Computed values

- CdAl5 (space group P-1, No. 2): DFT-HSE06 (remark: doubtful: it includes the strain energy of another functional's geometry) enthalpy of formation 0.1 eV atom⁻¹
- BaLuO6I (space group P312, No. 149): BLYP enthalpy of formation -1.9 eV atom⁻¹
- YScIrNi (space group F-43m, No. 216): DFT-HSE06 (remark: doubtful: it includes the strain energy of another functional's geometry) enthalpy of formation -0.7 eV atom⁻¹
- SrCuPtGe2 (space group I-4m2, No. 119): DFT-HSE06 enthalpy of formation -0.6 eV atom⁻¹